Crystal; Case; Functional; Remark; Energy of mixing from WS2 and MoS2 as such sheets [meV/atom]
MoWS4; sheet; PET-OMat-S (machine-learned potential); doubtful: the cell and its end members may not have kept one structure; -0.606